DFT results

formula; symmetry; case; functional; remark; result
Na2InAlSe4; I-4, tetragonal; -; WC; -; volume 28 Å³/atom
LaNiAl; P-6m2; -; optB88-vdW; -; lowest optical phonon at the zone centre (negative if imaginary) 102.0 cm⁻¹
VRuFeIn; F-43m; -; HSE06; -; "shear modulus (Hill average) 112.9 GPa; Young's modulus (Hill average) 289.1 GPa; elastic constant C11 356.1 GPa; elastic constant C12 151.4 GPa; elastic constant C44 120.5 GPa; Poisson's ratio (Hill average) 0.281"
Nb4Re; I4/m, tetragonal; -; WC; doubtful: it includes the strain energy of another functional's geometry; energy of formation -0.2 eV/atom
Co2PtSiGe; Amm2, orthorhombic; at 2 gigapascals; r2SCAN; -; calculated band gap 0.0 eV
Mo15Ru; Pm-3m, cubic; fixed Ta15Ru cell; PBEsol; -; density of states within about 0.4 eV of the Fermi level 0.911 states/eV per atom
Co6HfZr2Si6; C2/m, monoclinic; -; PBEsol; -; density of states within about 0.4 eV of the Fermi level 0.569 states/eV per atom
Cs2NaScCl6 double perovskite; Fm-3m, cubic; -2% isotropic strain within the (001) plane; rSCAN; doubtful: the result may have an error that comes from the set-up or the analysis; mean electron mass 2.67 m_e
BeCd5S4Te2; P3m1, trigonal; -; MACE-MPA-0 (machine-learned potential); without LO-TO splitting; top optical phonon 470 cm-1
SrNiGe2; Cmcm, orthorhombic; +1.2% isotropic strain within the (010) plane; r2SCAN; -; volume 20 Å³/atom
VFeCoAu; Pmmm, orthorhombic; -; PBEsol; "doubtful; without LO-TO splitting"; top optical phonon 251 cm-1
In2GaAlN4; Amm2, orthorhombic; uniaxial strain ∥ [100]: -0.5%; revTPSS; -; calculated smallest direct gap 0.501 eV
Hf2Zr4MnSn2; Amm2; -; PBEsol; -; energy of formation -0.4 eV/atom
InGaAl3Sb5; R3m, rhombohedral; R3m configuration, 21% heteroatomic pairs; PET-MAD-S 1.6 (machine-learned potential); -; volume 30 Å³/atom
Ta2W3N5; Amm2, orthorhombic; at 2.5 gigapascals; r2SCAN; -; density of states within about 0.2 eV of the Fermi level 0.371 states/eV per atom
Zr3NbTi2Ge4; Amm2, orthorhombic; +0.8% isotropic strain within the (100) plane; PBEsol; -; "reflectance at 589 nm 50.33 %; refractive index at 589 nm 3.456; extinction coefficient at 589 nm 2.825; refractive index at 193 nm 1.909; extinction coefficient at 193 nm 2.836"